Simulation summary

According to hybrid DFT (HSE06), potassium incorporated on the aluminum sublattice in cubic Al3As4In (space group P-43m) (ordered alloy) has an E_ZPL (electron capture, initial charge -1) of 1.08 eV, a lattice reorganization energy λ (e⁻ capture, initial q = -1) of 0.22 eV, an average phonon energy ⟨ħω⟩ for electron trapping at a defect of charge -1 of 33 meV, a lower limit on the Huang–Rhys factor for electron capture by a center of charge -1 of 6.6, a classical CC-diagram barrier to nonradiative electron trapping by a defect of charge -1 of 0.87 eV and a peak photon energy emitted if electron capture by the -1 charge state is radiative of 0.87 eV.
According to r2SCAN+rVV10, wurtzite AlN alloyed with Mg and Zr at 16.7% and 16.7% of the cation sites, respectively ((0001) film, εxx = εyy = -1%, single SQS cell (Al32Mg8Zr8N48), lowest unconstrained switching pathway found, 48 f.u. switched) (remark: not checked against measurements) has an activation barrier for ferroelectric switching of 65.6 meV per formula unit.
At the DFT (r2SCAN) level, an O atom (bonded to 3 Ga; 2.61 Å from the defect) at interstitial H (charge +1; as a hydroxyl; nearest metals Ga at 2.5 Å, Ga at 2.7 Å, Ga at 2.7 Å, In at 2.7 Å and Ga at 3.3 Å) in amorphous In-Ga oxide (In:Ga = 1:2) (remark: such values missed their lab check; a learned potential made the glass) shows a C_Q (e²qQ/h) of ¹⁷O of 4.68 MHz and an electric-field-gradient (EFG) asymmetry η of 0.32.
According to LAK on r2SCAN geometries, an O atom (bonded to 3 In and 1 Zn; 3.18 Å from the defect) at an O vacancy holding one H (charge +1; as H on metal; the missing O was bonded to 1 In and 3 Zn; nearest metals Zn at 1.9 Å, Zn at 2.3 Å, Zn at 2.5 Å, In at 2.8 Å and Zn at 3.8 Å) in a-InGaZnO (In:Ga:Zn = 2:1:2) (remark: such values missed their lab check; a learned potential made the glass) has a C_Q (e²qQ/h) of ¹⁷O of 1.96 MHz.